Task: estimate the DFT (PBEsol) result for Pd8In2As (P4/mmm, No. 123).
Answer: 300 K nanowire resistivity for a square cross section 8 nm on a side 32.6 μΩ-cm

Task: estimate the DFT (PBEsol) result for Hf4GaC2 (Cmcm).
Answer: 300 K nanowire resistivity for a square cross section 8 nm on a side 29.5 μΩ-cm